{"formula": "HfTaCrN3", "sg": "Imm2", "xc": "DFT (PBEsol)", "V/N [Å³/atom]": 10.3}